F6 I1 Tl1 in R-3m, #166; DFT-r2SCAN; E$_f$ -1.7 eV/atom
HfIr3 in Pm-3m; DFT-r2SCAN; E$_f$ -0.8 eV/atom
potassium silver plutonium sulfide K$_2$AgPu$_2$S$_6$ in C2/m, #12; r2SCAN+rVV10; E$_f$ -1.4 eV/atom
barium indium bismuth antimonide Ba$_2$InBiSb in P2$_1$/m, #11; r2SCAN+rVV10; E$_f$ -0.9 eV/atom
Cr1 Ge1 O5 Y1 in Pbam, #55; r2SCAN+U; E$_f$ -2.8 eV/atom
scandium manganese aluminum carbide Sc$_2$Mn$_4$Al$_3$C$_3$ in C2/c, #15; DFT-r2SCAN; E$_f$ -0.4 eV/atom
YAuSb in P63/mmc; DFT-r2SCAN; E$_f$ -1.0 eV/atom
LaRhPdGe2 in P4/nmm; DFT-r2SCAN; E$_f$ -0.9 eV/atom
intermetallic ThCoGa$_4$ in Cmcm, #63; DFT-r2SCAN; E$_f$ -0.5 eV/atom
Cu2 Ga1 S1 Se2 in Cc, #9; DFT-r2SCAN; E$_f$ -0.5 eV/atom
cesium thulium plutonium sulfide Cs$_3$Tm$_3$PuS$_8$ in R-3m, #166; r2SCAN+rVV10; E$_f$ -2.1 eV/atom
lithium lutetium bromide Li$_3$LuBr$_6$ in C2, #5; r2SCAN+rVV10; E$_f$ -1.9 eV/atom
ordered MnCoIrGa$_{0.5}$Al$_{0.5}$ in P-4m2, #115; DFT-r2SCAN; E$_f$ -0.5 eV/atom
lithium aluminum fluoride Li$_2$AlF$_6$ in P4$_2$/mnm, #136; DFT-r2SCAN; E$_f$ -3.1 eV/atom
Ba3 O24 P6 V4 in P2$_1$, #4; r2SCAN+U; E$_f$ -2.8 eV/atom
lanthanum copper germanide LaCuGe in I4$_1$md, #109; DFT-r2SCAN; E$_f$ -0.7 eV/atom
scandium cobalt antimonide Sc$_2$CoSb in P2$_1$/m, #11; DFT-r2SCAN; E$_f$ -0.6 eV/atom
Cu1 N2 O6 in P-1, #2; r2SCAN+rVV10; E$_f$ -0.4 eV/atom; vs experimental value: Cu1 N2 O6 (phase not stated): formation enthalpy -302.9 kJ/mol, or -0.3488 eV/atom (298 K)
LaRuGe2 in Pnma; DFT-r2SCAN; E$_f$ -0.7 eV/atom
Zr6WIr5 in Immm; DFT-r2SCAN; E$_f$ -0.7 eV/atom
strontium neodymium protactinium sulfide Sr$_2$NdPaS$_6$ in P2$_1$/c, #14; r2SCAN+rVV10; E$_f$ -2.2 eV/atom
intermetallic SrRh$_2$Al$_{10}$ in Cmcm, #63; DFT-r2SCAN; E$_f$ -0.5 eV/atom
intermetallic Sc$_3$Zr$_3$In$_2$ in Pmmm, #47; DFT-r2SCAN; E$_f$ -0.3 eV/atom
CH$_4$N$_2$S in Pmc2$_1$, #26; r2SCAN+rVV10; E$_f$ -0.3 eV/atom
intermetallic Mg$_2$Au$_5$Ga in Pbam, #55; DFT-r2SCAN; E$_f$ -0.4 eV/atom
N2 O1 Ta1 Y1 in P1, #1; DFT-r2SCAN; E$_f$ -2.2 eV/atom
potassium strontium platinum oxide KSrPtO$_3$ in C2/m, #12; DFT-r2SCAN; E$_f$ -1.7 eV/atom
CsHF3 in P21/c; DFT-r2SCAN; E$_f$ -1.9 eV/atom
F5 Na1 S1 in Pnma, #62; DFT-r2SCAN; E$_f$ -2.1 eV/atom
FeRh3Ga2 in P4/mmm; DFT-r2SCAN; E$_f$ -0.6 eV/atom
BFe4Tm in P6/mmm; DFT-r2SCAN; E$_f$ -0.2 eV/atom
intermetallic LaMn$_2$Ir$_3$ in P6/mmm, #191; DFT-r2SCAN; E$_f$ -0.5 eV/atom